{"compound": "rhombohedral AgLiCl₂", "space_group": "R3̄m", "system": "uniaxial [0001] strain of +0.5%", "method": "PBE+D3", "E(ε) − E(0) [meV atom⁻¹]": 0.060, "uniaxial stress σ (positive in tension) [GPa]": 0.206}
{"compound": "monoclinic Sn₂GeSi₇", "space_group": "Cm", "system": "+2% biaxial strain in (010), no Poisson relaxation", "method": "GFN1-xTB (tight binding)", "E(ε) − E(0) [meV atom⁻¹]": 10.75, "half-trace of the in-plane stress tensor (compression negative) [GPa]": 3.445}
{"compound": "K2Sn2AsSb", "space_group": "P3m1", "system": "-2% uniaxial strain along [1-100]", "method": "DFT (PBE)", "E(ε) − E(0) [meV atom⁻¹]": 1.759, "uniaxial stress σ (positive in tension) [GPa]": -0.788}
{"compound": "tetragonal Sc₃GaN₄", "space_group": "P4/mmm", "system": "+2.4% [100]/[001] shear strain", "method": "SevenNet-l3i5 (machine-learned potential)", "E(ε) − E(0) [meV atom⁻¹]": 2.686, "shear component of the stress tensor [GPa]": 3.202}
{"compound": "trigonal MgZnO₂", "space_group": "P3m1", "system": "uniaxial [0001] strain of +3.6%", "method": "DFT (PBE)", "E(ε) − E(0) [meV atom⁻¹]": 6.201, "uniaxial stress σ (positive in tension) [GPa]": 4.913}
{"compound": "orthorhombic Tl₃NbS₂Se₂", "space_group": "Fmm2", "system": "-1.2% (001) biaxial strain", "method": "PET-MAD-S 1.6 (machine-learned potential)", "E(ε) − E(0) [meV atom⁻¹]": 1.304, "half-trace of the in-plane stress tensor (compression negative) [GPa]": -0.590}
{"compound": "orthorhombic Ga₃PAs₂", "space_group": "Imm2", "system": "+1.12% [010]/[100] shear strain", "method": "SevenNet-l3i5 (machine-learned potential)", "E(ε) − E(0) [meV atom⁻¹]": 0.199, "shear component of the stress tensor [GPa]": 0.255}
{"compound": "GaAl2N3", "space_group": "P3m1", "system": "+2% biaxial strain in the (11-20) plane, other dimensions held", "method": "DFT (PBEsol)", "E(ε) − E(0) [meV atom⁻¹]": 12.43, "half-trace of the in-plane stress tensor (compression negative) [GPa]": 9.047}